Simulation summary

K5H3F2(0 1 0) slab (space group No. 12), d_slab = 3.8 Å by MS1 (remark: doubtful: it includes the strain energy of another functional's geometry) → specific surface energy 0.31 J m⁻²
Ta5W(1 1 0) slab (space group No. 123), d_slab = 9.2 Å by PBEsol → specific surface energy 2.72 J m⁻²
CaRhSi(1 0 0) slab (space group No. 129), d_slab = 4.1 Å by rev-vdW-DF2 (remark: doubtful: it includes the strain energy of another functional's geometry) → specific surface energy 1.37 J m⁻²
Ta2MoPd(1 1 0) slab (space group No. 123), d_slab = 11.4 Å by HSE06 (remark: doubtful: it includes the strain energy of another functional's geometry) → specific surface energy 2.38 J m⁻²
Fe4CoPt3(1 0 0) slab (space group No. 139), d_slab = 5.6 Å by r2SCAN → specific surface energy 2.30 J m⁻²
wilkmanite (Ni3Se4), (0 0 1)-oriented surface, d_slab = 10.5 Å by PBEsol → specific surface energy 1.04 J m⁻²
MoRu4Al3 (space group I4/mmm), (100) surface, 8.5 Å film by MACE-MPA-0 (machine-learned potential) → specific surface energy 2.39 J m⁻²
CsLaTe2(11-20) slab (space group No. 166), d_slab = 9.4 Å by HSE06 → specific surface energy 0.38 J m⁻²